Computed values

MACE-MPA-0 (machine-learned potential) run on CoFe₅Pt₄ [#47] finished: enthalpy of formation = -0.2 eV per atom
GGA-PBEsol run on MnPd3Ni4 [I4/mmm] finished: single-crystal elastic constant C44 = 121.9 GPa, ν (Hill average) = 0.307, longitudinal acoustic velocity (polycrystalline average) = 5.545 km/s, polycrystalline transverse sound velocity = 2.927 km/s, θ_D from the mean sound velocity = 421.6 K
r²SCAN run on Nb₃PtV₅ [#44] finished: density of states within about 0.2 eV of the Fermi energy = 0.945 states/eV per atom
BLYP run on Al₈IrNi₂PtRh₄ [#44], uniaxially strained by -1.5% along [001] finished: density of states within about 0.4 eV of the Fermi energy = 0.469 states/eV per atom
HSE run on WTa5Ag2 [P-4m2] (remark: without LO-TO splitting) finished: ω_max(Γ) = 226 1/cm
rVV10 run on C2H8ClN5O [P-1], -4.5% uniaxial strain along [001], other dimensions held finished: strain energy per atom = 3.740 meV/atom, uniaxial stress (tension positive) = -3.107 GPa
evGW0@PBEsol run on AlAsIn₅P₅ [#156] finished: calculated band gap = 1.1 eV
GGA-PBEsol run on Ge₄Sc₂Y [#71] finished: density of states within about 0.2 eV of the Fermi energy = 0.370 states/eV per atom, G_Hill = 37.54 GPa, polycrystalline Young's modulus (Hill) = 98.48 GPa, ν (Hill average) = 0.311, longitudinal acoustic velocity (polycrystalline average) = 4.889 km/s, polycrystalline transverse sound velocity = 2.558 km/s